Simulation summary

lanthanum rhodium silver arsenide (La2Rh3AgAs4) in P-4m2 by r2SCAN => field gradient Vzz (La) -1.42 ×10²¹ V/m², field gradient's asymmetry (La) 0.84, quadrupole coupling size (La) 7.09 MHz, highest NQR line (La) 1.40 MHz, field gradient Vzz (Ag) 0.90 ×10²¹ V/m², field gradient's asymmetry (Ag) 0.00
Ca6O5F in C2/m by r2SCAN => field gradient Vzz (F) -0.09 ×10²¹ V/m², field gradient's asymmetry (F) 0.04
BaSr2Ge3S9 in P-1 by r2SCAN+rVV10 => field gradient Vzz (Ba) 8.49 ×10²¹ V/m², field gradient's asymmetry (Ba) 0.81, quadrupole coupling size (Ba) 48.4 MHz, highest NQR line (Ba) 26.8 MHz
InGa3Sn3 in R-3 by r2SCAN => field gradient Vzz (In) 2.87 ×10²¹ V/m², field gradient's asymmetry (In) 0.00, quadrupole coupling size (In) 53.5 MHz, highest NQR line (In) 8.92 MHz, field gradient Vzz (Ga) 3.72 ×10²¹ V/m², field gradient's asymmetry (Ga) 0.99
NiAsO4·H2O in C2/c by r2SCAN+U => field gradient Vzz (Ni) -1.67 ×10²¹ V/m², field gradient's asymmetry (Ni) 0.59, quadrupole coupling size (Ni) 6.54 MHz, highest NQR line (Ni) 3.45 MHz, field gradient Vzz (H) 2.90 ×10²¹ V/m², field gradient's asymmetry (H) 0.08
Mg6NiIn2 in P-62m by r2SCAN => field gradient Vzz (Ni) 1.04 ×10²¹ V/m², field gradient's asymmetry (Ni) 0.00, quadrupole coupling size (Ni) 4.06 MHz, highest NQR line (Ni) 2.03 MHz, field gradient Vzz (In) 11.4 ×10²¹ V/m², field gradient's asymmetry (In) 0.00
lanthanum platinum germanide (La2Pt5Ge) in Cm by r2SCAN => field gradient Vzz (Ge) 6.10 ×10²¹ V/m², field gradient's asymmetry (Ge) 0.91, quadrupole coupling size (Ge) 28.9 MHz, highest NQR line (Ge) 4.48 MHz
sodium yttrium bismuth sulfide (Na3YBi2S6) in C2/m by r2SCAN => field gradient Vzz (Y) 1.03 ×10²¹ V/m², field gradient's asymmetry (Y) 0.03, field gradient Vzz (Bi) 0.35 ×10²¹ V/m², field gradient's asymmetry (Bi) 0.51, quadrupole coupling size (Bi) 3.62 MHz, highest NQR line (Bi) 0.590 MHz